* 4H-SiC(0001), with one H on each top Si atom, after adsorbing 12.2 H per nm², 0.98 nm² cell: RPBE//r2SCAN+rVV10 (remark: a rebuilt layer, which a real surface needn't reach; on the hexagonally stacked one of this polytype's two terraces; r2SCAN+rVV10 missed its lab check on level shifts) shift of the vacuum level from the unmodified surface, relative to the potential deep in the slab -0.54 eV
* H-covered rutile SnO$_2$(110) at 14.0 H/nm², starting from the bare surface, 1.29 nm² cell: RPBE//r2SCAN+rVV10 (remark: a rebuilt layer, which a real surface needn't reach; electrons probably enter the slab's conduction band, so it's sensitive to the cell and method; sensitive to the slab's thickness) shift of the vacuum level from the unmodified surface, relative to the potential deep in the slab -1.96 eV